{"formula": "AlGaAsSb", "sg": "R3m, rhombohedral", "xc": "r2SCAN", "average volume per atom [Å^3/atom]": 26}
{"formula": "CaIrMnSi2", "sg": "I-4m2", "xc": "vdW-DF-cx", "electronic density of states near the Fermi level (within about 0.2 eV) [states/eV per atom]": 0.484, "electron spin polarization in an energy window around EF [%]": -34.00, "largest atomic spin magnetic moment [Bohr magnetons]": 2.478}
{"formula": "HgCdMgTe3", "sg": "Cm, monoclinic", "xc": "PBEsol", "harmonic average of the effective mass of holes over crystal directions [m0]": 0.172, "Voigt–Reuss–Hill shear modulus [GPa]": 13.03, "modulus of elasticity (Hill average) [GPa]": 35.24, "VRH Poisson's ratio": 0.352, "longitudinal sound velocity vl (polycrystalline) [km/s]": 3.121}
{"formula": "Al2CuPt3", "sg": "P3m1, trigonal", "case": "+3.6% (0001) biaxial strain", "xc": "rMS-RPBEl", "average volume per atom [Å^3/atom]": 15}